DFT results

Within r2SCAN+rVV10, C$_{0.46}$Si$_{0.46}$H$_{0.08}$ glass (mass density 2.660 g cm⁻³) (remark: a learned potential made the glass; this method failed its lab check; its conductivities tend to be low) is found to have a Allen-Feldman thermal conductivity (100 K) of 0.523 W/(m K), a Allen-Feldman thermal conductivity (150 K) of 0.840 W/(m K), a Allen-Feldman thermal conductivity (200 K) of 1.07 W/(m K), a Allen-Feldman thermal conductivity (250 K) of 1.22 W/(m K), a Allen-Feldman thermal conductivity (400 K) of 1.46 W/(m K) and a Allen-Feldman thermal conductivity (500 K) of 1.54 W/(m K). Within r2SCAN+rVV10, amorphous Si54La40B6 oxide (remark: a learned potential made the glass; this method failed its lab check; its conductivities tend to be low) is found to have a Allen-Feldman thermal conductivity (100 K) of 0.361 W/(m K), a Allen-Feldman thermal conductivity (150 K) of 0.471 W/(m K), a Allen-Feldman thermal conductivity (200 K) of 0.545 W/(m K), a Allen-Feldman thermal conductivity (250 K) of 0.598 W/(m K), a Allen-Feldman thermal conductivity (400 K) of 0.690 W/(m K) and a Allen-Feldman thermal conductivity (500 K) of 0.723 W/(m K). Within DFT-r2SCAN, glassy Mg$_{29}$W$_{71}$ (remark: a learned potential made the glass; the alloy has partly unmixed; some cells are partly ordered; not converged) is found to have a thermopower at 300 K of 1.9 μV/K. Within DFT-HSE06, the hydrogen interstitial in Zr$_{0.1667}$Si$_{0.1667}$O$_{0.6667}$ glass (mean over sites) (remark: this method missed its lab check; a learned potential made the glass) is found to have a vertical level above valence band (charge -1 to 0) of 0.51 eV and a vertical level below conduction band (charge -1 to 0) of 5.04 eV. glassy Mo$_{77}$Si$_{23}$ was studied in DFT-r2SCAN (remark: a learned potential made the glass), where its harmonic heat capacity (500 K) equals 0.300 J/(g K) and its harmonic heat capacity (600 K) equals 0.303 J/(g K). Ta$_2$O$_5$-TeO$_2$ glass (34.2 mol% Ta$_2$O$_5$, balance TeO$_2$) was studied in r2SCAN+rVV10 (remark: a learned potential made the glass), where its harmonic heat capacity (100 K) equals 0.149 J/(g K), its harmonic heat capacity (150 K) equals 0.212 J/(g K), its harmonic heat capacity (200 K) equals 0.260 J/(g K), its harmonic heat capacity (250 K) equals 0.296 J/(g K), its harmonic heat capacity (300 K) equals 0.322 J/(g K) and its harmonic heat capacity (400 K) equals 0.358 J/(g K). Within r2SCAN+rVV10, La$_2$O$_3$-SiO$_2$-Al$_2$O$_3$-ZrO$_2$ glass (34.4 mol% SiO$_2$, 9.4 mol% ZrO$_2$ and 8.6 mol% Al$_2$O$_3$, balance La$_2$O$_3$) (remark: a learned potential made the glass) is found to have a Cahill-Pohl minimum thermal conductivity at 300 K of 0.82 W/(m K), a Cahill-Pohl minimum thermal conductivity at high temperature of 0.90 W/(m K), a longitudinal speed of sound of 4.90 km/s and a transverse speed of sound of 2.44 km/s. Within r2SCAN+rVV10, Zn$_{0.19}$Te$_{0.81}$O$_{1.81}$ glass (remark: a learned potential made the glass) is found to have a mean Born charge (O) of -2.12 e, a mean Born charge (Te) of 4.19 e and a mean Born charge (Zn) of 2.35 e.